{"formula": "Pb6STe5", "sg": "P-3m1", "case": "Sb substituting for Pb (site 2 of 3), 1 in 24", "xc": "DFT-HSE06", "remark": "doubtful: it includes the strain energy of another functional's geometry", "substitutional energy [eV]": 1.6}
{"formula": "NiAs-type CuSn", "case": "substitutional Sb impurity at the Sn site, site fraction 1/16", "xc": "DFT-r2SCAN", "substitutional energy [eV]": 0.1}
{"formula": "copper zinc aluminum telluride Cu2ZnAlTe4", "sg": "#121", "case": "substitutional S impurity at the Te site, site fraction 1/16", "xc": "DFT-PBEsol", "substitutional energy [eV]": -0.7}
{"formula": "Pt12PdIn3 intermetallic", "sg": "#123", "case": "substitutional Mg impurity at the In site (site 1 of 2), site fraction 1/6", "xc": "SCAN+rVV10", "remark": "doubtful: it includes the strain energy of another functional's geometry", "substitutional energy [eV]": -1.2}
{"formula": "zirconium cobalt nickel antimonide Zr2CoNiSb2", "sg": "#43", "case": "substitutional Pt impurity at the Co site, site fraction 1/4", "xc": "DFT-PBEsol", "substitutional energy [eV]": 0.2}
{"formula": "hafnium zirconium carbide Hf2Zr2C3", "sg": "#2", "case": "substitutional B impurity at the C site (next to 3 Hf and 3 Zr), site fraction 1/12", "xc": "DFT (LDA)", "remark": "doubtful: it includes the strain energy of another functional's geometry", "substitutional energy [eV]": 1.2}
{"formula": "RhS3Sb", "case": "substitutional Sn impurity at the Rh site in a sheet, site fraction 1/8", "xc": "optB86b-vdW", "remark": "doubtful: it includes the strain energy of another functional's geometry", "substitutional energy [eV]": 0.3}
{"formula": "Sc3Ir2Ga3 intermetallic", "sg": "#157", "case": "substitutional Hf impurity at the Sc site, site fraction 1/9", "xc": "r2SCAN+SOC", "remark": "doubtful: it includes the strain energy of another functional's geometry", "substitutional energy [eV]": 0.0}